vdW-DF2 gives ordered Hf0.25Ti0.75Zn (I4/mmm) (remark: doubtful: it includes the strain energy of another functional's geometry) an enthalpy of mixing ΔH_mix from the P4/mmm end members TiZn and HfZn of 20.53 meV atom⁻¹.